HfSe2Te4Zr2 (No. 8), nanosheet, layer count 2 by r2SCAN+D3(BJ) => cleavage energy Ecl 0.36 J/m2
Ti4Cu5Ag (Cmmm) by PET-OMat-S (machine-learned potential) => ΔEf -0.01 eV atom⁻¹
Mg2LaSi2 (I4/mmm), As substituting for Si, 10% As by HSE03 => mean density of states in a window of roughly ±0.4 eV centred on EF 0.357 states/eV per atom
gamma-trigermanium tetranitride (No. 227), Cl incorporated on the N sublattice (ClN), 12.5% Cl substitution by LDA => calculated highest occupied to lowest unoccupied eigenvalue gap 0.000 eV